Simulation summary

Co(CO)3(NO) adsorbed on α-quartz SiO2(0001) with 9.7 geminal silanols per nm², coverage 0.70 per nm², intact by r2SCAN+rVV10 → surface distortion energy 0.02 eV, deformation energy of the adsorbate 0.01 eV, interaction energy of the strained adsorbate and surface in the distortion/interaction analysis -0.54 eV, non-local dispersion part of the adsorption energy -0.32 eV
amorphous InGaZnO4 of low density (5.24 g/cm³), O atom (bonded to 1 In and 2 Ga; 3.54 Å from the defect) at an O vacancy holding one H (charge +1; as H on metal; the missing O was bonded to 1 In and 2 Zn; nearest metals In at 1.9 Å, Zn at 2.2 Å, Zn at 2.3 Å, Zn at 3.3 Å and In at 4.1 Å) by HSE06 on r2SCAN geometries (remark: such values missed their lab check; a learned potential made the glass; includes a lasting rearrangement of the glass) → C_Q(¹⁷O) 6.32 MHz